First-principles data

Calculations on the surface reaction RuCl4(ads) + SiH3(ads) → RuCl3(ads) + SiH3Cl(ads) on Ru(0001) with r2SCAN+rVV10//rev-vdW-DF2 (remark: the same calculation in rev-vdW-DF2 missed its lab check; only an estimate, as no saddle converged; a reactant or product has no intact minimum; further bonds break past the saddle) yield an E_act vs. separately adsorbed reactants of 1.52 eV. Calculations on the reaction Ni(EtCp)2* + H* → Ni(EtCp)* + EtCpH* on Ni-terminated δ-Ni2Si(100) (axes b < a < c) (EtCpH: 1-ethylcyclopentadiene) with RPBE//rev-vdW-DF2 (remark: the path may rise further; only an estimate, as no saddle converged) yield an E_act vs. separately adsorbed reactants of 1.28 eV. With optB88-vdW//rev-vdW-DF2, we obtain for the reaction Mo(Cp)* + H* → Mo* + CpH* on Mo(111) (remark: the same calculation in rev-vdW-DF2 missed its lab check; only an estimate, as no saddle converged) an E_act vs. separately adsorbed reactants of 2.23 eV. With RPBE//rev-vdW-DF2, we obtain for the reaction Al(CH3)3I* + TaI4* → Al(CH3)2I* + Ta(CH3)I4* on Al-terminated Al3Ta(110) (remark: only an estimate, as no saddle converged; further bonds break past the saddle) an E_act vs. separately adsorbed reactants of 1.50 eV. With optB88-vdW//rev-vdW-DF2, we obtain for the reaction TiF* + H* → Ti* + HF* on Si-terminated C49-TiSi2(021) (axes a < c < b) (remark: the same calculation in rev-vdW-DF2 missed its lab check; only an estimate, as no saddle converged) an E_act vs. separately adsorbed reactants of 2.92 eV. Calculations on the reaction Ti(N(CH3)2)3Cp(NH)* + H* → Ti(N(CH3)2)2Cp(NH)* + HN(CH3)2* on N/Ti-terminated TiN(100) with optB88-vdW//rev-vdW-DF2 (remark: the same calculation in rev-vdW-DF2 missed its lab check; a lower path, on which other bonds change too, may exist) yield an E_act vs. separately adsorbed reactants of 0.62 eV. With rev-vdW-DF2, we obtain for the reaction Rh(cod)(Cp)* + H* → Rh(cod)* + CpH* on Rh(111) (cod: 1,5-cyclooctadiene) (remark: this method missed its lab check; the path may rise further; only an estimate, as no saddle converged) an E_act vs. separately adsorbed reactants of 0.98 eV. With rev-vdW-DF2, we obtain for the reaction Ir(Me-amd)(CO)2* + O* → Ir(CH3NC(CH3)NCH2)(CO)2* + OH* on Ir(111) (Me-amd: N,N'-dimethylacetamidinate) (remark: this method missed its lab check) an E_act vs. separately adsorbed reactants of 1.26 eV. Calculations on the reaction WCl5* + AlH3Cl* → WHCl5* + AlH2Cl* on W(110) with optB88-vdW//rev-vdW-DF2 (remark: the same calculation in rev-vdW-DF2 missed its lab check; the barrier may be far too high, as the path may not begin at the reactant's lowest pose; only an estimate, as no saddle converged) yield an E_act vs. separately adsorbed reactants of 1.69 eV. Calculations on the hexagonal MoSi2(10-11) surface reaction MoF6(ad) + H(ad) → MoF5(ad) + HF(ad) (Si termination) with rev-vdW-DF2 (remark: this method missed its lab check; the surface itself rearranges; only an estimate, as no saddle converged) yield an E_act vs. separately adsorbed reactants of 1.38 eV. Calculations on the surface reaction RuCl2(CO)3(ads) + SiCl3(ads) → RuCl(CO)3(ads) + SiCl4(ads) on the Ru/Si-terminated (110) surface of CsCl-type RuSi with r2SCAN+rVV10//rev-vdW-DF2 (remark: the same calculation in rev-vdW-DF2 missed its lab check; only an estimate, as no saddle converged; further bonds break past the saddle; the top lies below the separated reactants or products) yield an E_act vs. separately adsorbed reactants of 0.59 eV. Calculations on Mo(NH)Cl3* + H* → Mo(NH)Cl2* + HCl* on the Mo/N-terminated β-Mo2N(001) surface with optB88-vdW//rev-vdW-DF2 (remark: the same calculation in rev-vdW-DF2 missed its lab check; the program warned about an electronic state; the saddle is mainly another motion than the bond's breaking) yield an E_act vs. separately adsorbed reactants of 2.67 eV. With r2SCAN+rVV10//rev-vdW-DF2, we obtain for the reaction Co(tmeda)Cl2* + SiH3* → Co(tmeda)Cl* + SiH3Cl* on Co/Si-terminated CoSi(100) (tmeda: tetramethylethylenediamine) (remark: the same calculation in rev-vdW-DF2 missed its lab check; the energy of spin polarization is rev-vdW-DF2's; the barrier may be far too high, as the path may not begin at the reactant's lowest pose; the slab's lower magnetic state isn't used) an E_act vs. separately adsorbed reactants of 0.84 eV. Calculations on the reaction Ti(CH3)Cl3* + AlH3* → Ti(CH3)Cl2* + AlH3Cl* on Al-terminated γ-TiAl(110) with RPBE//rev-vdW-DF2 yield an E_act vs. separately adsorbed reactants of 1.03 eV. Calculations on the reaction Co(CH3)Cl* + H* → CoCl* + CH4* on Co(0001) with r2SCAN+rVV10//rev-vdW-DF2 (remark: the same calculation in rev-vdW-DF2 missed its lab check; the saddle is only one stage's, and another may be higher; DFT didn't follow the whole path) yield an E_act vs. separately adsorbed reactants of 0.93 eV. With RPBE//rev-vdW-DF2, we obtain for the reaction NH2* + O* → NH* + OH* on the Al/Ir-terminated IrAl(110) surface an E_act vs. separately adsorbed reactants of 1.04 eV. Calculations on the Langmuir–Hinshelwood step H2O* + O* → 2 OH* on the Si termination of TaSi2(10-12) with optB88-vdW//rev-vdW-DF2 (remark: the same calculation in rev-vdW-DF2 missed its lab check; the surface itself rearranges) yield an E_act vs. separately adsorbed reactants of 0.21 eV. With rev-vdW-DF2, we obtain for the reaction SiCH3* + H* → CH4* + Si* on Si-terminated MnP-type RhSi(011) (axes b < a < c) (remark: this method missed its lab check) an E_act vs. separately adsorbed reactants of 1.74 eV. With RPBE//rev-vdW-DF2, we obtain for the reaction NiCp2* + H* → Ni(Cp)* + CpH* on Si-terminated NiSi2(111) (remark: the path may rise further; only an estimate, as no saddle converged) an E_act vs. separately adsorbed reactants of 0.61 eV. With RPBE//rev-vdW-DF2, we obtain for Cl transfer from ScCp2Cl* to AlI3* to form ScCp2* and AlClI3* on Al/Sc-terminated Al3Sc(111) (remark: further bonds break past the saddle) an E_act vs. separately adsorbed reactants of 1.04 eV. Calculations on the reaction HF* + O* → OH* + F* on Cu(111) with rev-vdW-DF2 (remark: this method missed its lab check; a lower minimum lies just before the saddle; the top lies below the separated reactants or products) yield an E_act vs. separately adsorbed reactants of -0.18 eV. With optB88-vdW//rev-vdW-DF2, we obtain for the reaction Me-amd* + H2O* → HMe-amd* + OH* on Ni(111) (HMe-amd: N,N'-dimethylacetamidine, Me-amd: N,N'-dimethylacetamidinate) (remark: the same calculation in rev-vdW-DF2 missed its lab check) an E_act vs. separately adsorbed reactants of 0.26 eV.